Computed values

Task: estimate the DFT-PBEsol result for Co$_4$Ir$_3$(101) surface [I4/mmm] (d$_{slab}$ = 7.9 Å).
Answer: surface energy 2.93 J/m²

Q: What does PET-OMat-S (machine-learned potential) give for Zn$_4$HgS$_2$Te$_3$(010) surface [Cm] (d$_{slab}$ = 8.3 Å)?
A: The surface energy is 0.16 J/m².

Task: estimate the WC result for Y$_2$CaSe$_4$(110) surface [Imma] (d$_{slab}$ = 14.5 Å) (remark: doubtful: it includes the strain energy of another functional's geometry).
Answer: surface energy 0.44 J/m²

Q: What does DFT-r2SCAN give for SnSrO$_3$(11$\bar{2}$0) surface [R$\bar{3}$c] (d$_{slab}$ = 5.8 Å)?
A: The surface energy is 1.18 J/m².

Measurements on CdO (Fm-3m) find a mean surface energy of 0.5 J/m² (rough surface enthalpy from heat of dissolution of powder, heat of solution calorimetry).
Task: estimate the BLYP result for CdO(111) surface [Pm$\bar{3}$n] (d$_{slab}$ = 7.2 Å).
Answer: surface energy 0.56 J/m²

Task: estimate the PET-OMat-S (machine-learned potential) result for GaCrAg$_2$F$_8$(010) surface [Cmmm] (d$_{slab}$ = 7.6 Å).
Answer: surface energy 0.08 J/m²

Q: What does PET-OMat-S (machine-learned potential) give for MoTaO$_4$(100) surface [I4$_1$md] (d$_{slab}$ = 10.3 Å)?
A: The surface energy is 1.06 J/m².

Q: What does MEAM (force field) give for CoMn$_2$(001) surface [I4$_1$/amd] (d$_{slab}$ = 20.8 Å) (remark: not the ground state)?
A: The surface energy is 1.81 J/m².

Q: What does r2SCAN+SOC give for Ag$_2$BaSiS$_2$Te$_2$(100) surface [C2] (d$_{slab}$ = 10.7 Å) (remark: doubtful: it includes the strain energy of another functional's geometry)?
A: The surface energy is 0.23 J/m².

Task: estimate the DFT-HSE06 result for AgSr$_8$(101) surface [I4/mmm] (d$_{slab}$ = 8.4 Å) (remark: doubtful: it includes the strain energy of another functional's geometry).
Answer: surface energy 0.30 J/m²

Task: estimate the DFT-PBEsol result for CuAgScY(110) surface [P4mm] (d$_{slab}$ = 11.9 Å).
Answer: surface energy 1.20 J/m²

Q: What does DFT-r2SCAN give for SnSr$_5$Se$_6$(010) surface [C2/m] (d$_{slab}$ = 6.5 Å)?
A: The surface energy is 0.84 J/m².

Q: What does DFT-HSE06 give for Zr$_3$Hf$_2$YN$_6$(100) surface [C2/m] (d$_{slab}$ = 6.9 Å) (remark: doubtful: it includes the strain energy of another functional's geometry)?
A: The surface energy is 1.63 J/m².

Task: estimate the DFT-PBEsol result for V$_2$RuBaO$_8$(10$\bar{1}$0) surface [P$\bar{3}$m1] (d$_{slab}$ = 4.8 Å).
Answer: surface energy 1.36 J/m²

Q: What does GAM give for the (001) surface of AuCu3In [Imma] (12.7 Å film) (remark: doubtful: it includes the strain energy of another functional's geometry)?
A: The surface energy is 1.19 J/m².

Task: estimate the DFT-HSE06 result for ZnLiNaO$_2$(100) surface [C2/m] (d$_{slab}$ = 21.1 Å).
Answer: surface energy 0.48 J/m²